First-principles data

Task: estimate the ωB97M(2)//PBE0-D3(BJ) result for the gas-phase reaction Mg(OEt)2 + H2O → Mg(OH)(OEt) + EtOH (remark: not checked against measurements).
Answer: reaction enthalpy at 298 K 0.3 kJ/mol

Q: What does PBE0-D3(BJ) give for the gas-phase reaction SnH3(NH2) → SnH2 + NH3 (remark: not checked against measurements)?
A: The reaction enthalpy at 298 K is 68.1 kJ/mol and the reaction entropy ΔS<sub>r</sub> (298 K, 1 bar) is 132 J/(mol K).

Q: What does rev-vdW-DF2//PBE0-D3(BJ) give for the gas-phase reaction AlH2(CH3O) → AlH3 + HCHO (remark: the same calculation in ωB97M-V missed its lab check)?
A: The reaction enthalpy at 298 K is 215.9 kJ/mol.

Task: estimate the ωB97M-V//PBE0-D3(BJ) result for the gas-phase reaction Co(acac)(cod) + NH3 → Co(NH2)(cod) + Hacac (acac: acetylacetonato, cod: 1,5-cyclooctadiene) (remark: not checked against measurements; a ground state's spin is unsure).
Answer: reaction enthalpy at 298 K 146.6 kJ/mol, ΔG<sub>r</sub> at 298 K and 1 bar 132 kJ/mol, ΔG<sub>r</sub> at 500 K and 1 bar 120 kJ/mol and ΔG<sub>r</sub> at 700 K and 1 bar 108 kJ/mol

Q: What does CCSD(T)//PBE0-D3(BJ) give for the gas-phase reaction AlH2(SMe) → AlH + MeSH (remark: not checked against measurements)?
A: The reaction enthalpy at 298 K is 219.1 kJ/mol.

Q: What does PBE0-D3(BJ) give for the gas-phase reaction TaCl4(NHEt) → TaCl4(NH2) + C2H4 (remark: not checked against measurements)?
A: The reaction enthalpy at 298 K is 88.0 kJ/mol and the reaction entropy ΔS<sub>r</sub> (298 K, 1 bar) is 151 J/(mol K).

Q: What does ωB97M-V//PBE0-D3(BJ) give for the gas-phase reaction AlMe2(NEt2) → AlMe2(NHEt) + C2H4 (remark: not checked against measurements)?
A: The reaction enthalpy at 298 K is 70.7 kJ/mol, the ΔG<sub>r</sub> at 298 K and 1 bar is 19 kJ/mol, the ΔG<sub>r</sub> at 500 K and 1 bar is -17 kJ/mol and the ΔG<sub>r</sub> at 700 K and 1 bar is -53 kJ/mol.

Task: estimate the PBE0-D3(BJ)//ωB97X-D3(BJ) result for the metathesis reaction SiHCl<sub>3</sub> + Al(CH<sub>3</sub>)<sub>3</sub> → SiHCl<sub>2</sub>CH<sub>3</sub> + Al(CH<sub>3</sub>)<sub>2</sub>Cl in the gas phase (remark: not checked against measurements).
Answer: enthalpy of reaction at 298 K -94.3 kJ/mol

Q: What does PBE0-D3(BJ) give for the gas-phase reaction Y(MeCp)3 + HF → Y(MeCp)2F + MeCpH (remark: not checked against measurements)?
A: The reaction enthalpy at 298 K is -44.9 kJ/mol and the reaction entropy ΔS<sub>r</sub> (298 K, 1 bar) is 67 J/(mol K).

Task: estimate the ωB97M(2)//PBE0-D3(BJ) result for the gas-phase reaction SbI3 + NH3 → SbI2(NH2) + HI (remark: not checked against measurements).
Answer: reaction enthalpy at 298 K 88.5 kJ/mol

Task: estimate the CCSD(T)//PBE0-D3(BJ) result for the gas-phase reaction Hf(NMe2)3(OEt) → HfH(NMe2)3 + MeCHO (remark: not checked against measurements).
Answer: reaction enthalpy at 298 K 236.2 kJ/mol

Task: estimate the CCSD(T)//ωB97X-D3(BJ) result for the gas-phase protolysis Si(CH3)3(N(CH3)2) + N2H4 → Si(CH3)2(N(CH3)2)(NHNH2) + CH4.
Answer: enthalpy of reaction at 298 K -71.4 kJ/mol

Task: estimate the r²SCAN-D4//PBE0-D3(BJ) result for the gas-phase reaction Sn(iPr)(NMe2)3 + HF → Sn(iPr)F(NMe2)2 + HNMe2 (remark: not checked against measurements).
Answer: reaction enthalpy at 298 K -78.7 kJ/mol

Task: estimate the rev-vdW-DF2//PBE0-D3(BJ) result for the gas-phase reaction Rh(CH2CHCHCH2)Cp → RhCp + CH2CHCHCH2 (remark: not checked against measurements).
Answer: reaction enthalpy at 298 K 348.2 kJ/mol

Q: What does PW6B95-D3(BJ)//ωB97X-D3(BJ) give for the bimolecular gas-phase addition step BCl<sub>3</sub> + MoOF<sub>4</sub> → Mo(BCl<sub>2</sub>O)ClF<sub>4</sub> (remark: not checked against measurements)?
A: The enthalpy of reaction at 298 K is 2.5 kJ/mol.

Q: What does CCSD(T)//PBE0-D3(BJ) give for the gas-phase reaction Rh(C2H4)2Cp → Rh(C2H4)Cp + C2H4 (remark: not checked against measurements)?
A: The reaction enthalpy at 298 K is 173.2 kJ/mol.

Task: estimate the r²SCAN+rVV10//PBE0-D3(BJ) result for the gas-phase reaction CHCCHCHCCH → CHCCHCCCH + H.
Answer: reaction enthalpy at 298 K 392.2 kJ/mol

Q: What does r²SCAN-D4//PBE0-D3(BJ) give for the gas-phase reaction Hf(CH3)2Cp2 → Hf(CH3)2Cp + Cp (remark: not checked against measurements)?
A: The reaction enthalpy at 298 K is 413.5 kJ/mol.

Q: What does PBE0-D3(BJ) give for the gas-phase reaction Si2H6 + H2O → SiH2(SiH3)(OH) + H2?
A: The reaction enthalpy at 298 K is -55.1 kJ/mol and the reaction entropy ΔS<sub>r</sub> (298 K, 1 bar) is -12 J/(mol K).

Task: estimate the PBE0-D3(BJ) result for the gas-phase reaction CH3N(CH3)CH2CHNCH3 → HN(CH3)2 + CH2CHNCH2 (remark: not checked against measurements).
Answer: reaction enthalpy at 298 K 91.0 kJ/mol and reaction entropy ΔS at T = 298 K and p = 1 bar 170 J/(mol K)

Task: estimate the r²SCAN-D4//PBE0-D3(BJ) result for the gas-phase reaction PEt3 + H2O → PEt2(OH) + C2H6 (remark: not checked against measurements).
Answer: reaction enthalpy at 298 K -42.4 kJ/mol

Task: estimate the ωB97M-V//ωB97X-D3(BJ) result for the metathesis reaction TaBr<sub>5</sub> + AlH(CH<sub>3</sub>)<sub>2</sub> → TaHBr<sub>4</sub> + Al(CH<sub>3</sub>)<sub>2</sub>Br in the gas phase (remark: not checked against measurements).
Answer: enthalpy of reaction at 298 K -63.9 kJ/mol, Δ<sub>r</sub>G(100 °C, 1 bar) -69.3 kJ/mol, Δ<sub>r</sub>G(200 °C, 1 bar) -70.7 kJ/mol, Δ<sub>r</sub>G(300 °C, 1 bar) -72.2 kJ/mol and Δ<sub>r</sub>G(400 °C, 1 bar) -73.6 kJ/mol

Q: What does RPBE//PBE0-D3(BJ) give for the gas-phase reaction MoO2Br → MoO2 + Br (remark: not checked against measurements)?
A: The reaction enthalpy at 298 K is 361.8 kJ/mol.

Q: What does PW6B95-D3(BJ)//ωB97X-D3(BJ) give for the abstraction GeH<sub>4</sub>(g) + Cl(g) → GeH<sub>3</sub>(g) + HCl(g)?
A: The enthalpy of reaction at 298 K is -73.9 kJ/mol.

Q: What does r²SCAN-D4//PBE0-D3(BJ) give for the gas-phase reaction GaH2(NHtBu) → GaH + tBuNH2 (remark: not checked against measurements)?
A: The reaction enthalpy at 298 K is 131.3 kJ/mol.

Task: estimate the ωB97M-V//PBE0-D3(BJ) result for the gas-phase reaction WO2F2 + H2 → WO2HF + HF (remark: not checked against measurements).
Answer: reaction enthalpy at 298 K 111.9 kJ/mol, ΔG<sub>r</sub> at 298 K and 1 bar 103 kJ/mol, ΔG<sub>r</sub> at 500 K and 1 bar 97 kJ/mol and ΔG<sub>r</sub> at 700 K and 1 bar 92 kJ/mol

Task: estimate the PBE0-D3(BJ)//ωB97X-D3(BJ) result for gas-phase silyl group transfer between NbCl<sub>5</sub> and SiH<sub>2</sub>Cl<sub>2</sub> producing Nb(SiHCl<sub>2</sub>)Cl<sub>4</sub> and HCl (remark: not checked against measurements).
Answer: enthalpy of reaction at 298 K 82.7 kJ/mol

Task: estimate the CCSD(T)//ωB97X-D3(BJ) result for the gas-phase ligand exchange TiCpCl3 + Al(CH3)3 → Ti(CH3)CpCl2 + Al(CH3)2Cl (remark: not checked against measurements).
Answer: enthalpy of reaction at 298 K -11.1 kJ/mol

Q: What does PBE0-D3(BJ)//ωB97X-D3(BJ) give for gas-phase silyl group transfer between ZrF<sub>4</sub> and Si<sub>2</sub>H<sub>6</sub> producing Zr(SiH<sub>3</sub>)F<sub>3</sub> and SiH<sub>3</sub>F (remark: not checked against measurements)?
A: The enthalpy of reaction at 298 K is 102.7 kJ/mol.

Task: estimate the PBE0-D3(BJ) result for the gas-phase reaction cyclo[C(CH(CH3)2)CH2CH2CH(CH3)CH2CH] → cyclo[C(CH(CH3)2)CHCH2CH(CH3)CHCH] + H2 (remark: not checked against measurements).
Answer: reaction enthalpy at 298 K 127.6 kJ/mol and reaction entropy ΔS at T = 298 K and p = 1 bar 125 J/(mol K)

Q: What does ωB97M-V//PBE0-D3(BJ) give for the gas-phase reaction SiHCl3 + H2O → SiCl3(OH) + H2?
A: The reaction enthalpy at 298 K is -94.9 kJ/mol, the ΔG<sub>r</sub> at 298 K and 1 bar is -89 kJ/mol, the ΔG<sub>r</sub> at 500 K and 1 bar is -85 kJ/mol and the ΔG<sub>r</sub> at 700 K and 1 bar is -83 kJ/mol.

Task: estimate the r²SCAN-D4//ωB97X-D3(BJ) result for the gas-phase protolysis Al(C2H5)3 + HCOOH → Al(C2H5)2(HCOO) + C2H6.
Answer: enthalpy of reaction at 298 K -229.4 kJ/mol